tetragonal NbFe2Ni (P4/mmm, #123), pressurized to 2.5 GPa; MACE-MPA-0 (machine-learned potential) (remark: without LO-TO splitting); highest zone-center phonon: 269 cm-1
cubic Ti3Sn (Pm-3m, #221), (001) in-plane biaxial strain of +1.6%, no out-of-plane cell relaxation; HSE06 (remark: without LO-TO splitting); highest zone-center phonon: 255 cm-1